Task: estimate the r²SCAN+rVV10 result for Ga (010)/CoSi2 (110).
Answer: work of interfacial separation per unit area 2.48 J m⁻², adhesion work (no more than twice the surface energy of the metal) 2.48 J m⁻², Young's contact angle 29 ° and equilibrium interface separation deq 2.03 Å

Task: estimate the r²SCAN+rVV10 result for W (110)/B2O3 (01−11).
Answer: equilibrium interface separation deq 2.16 Å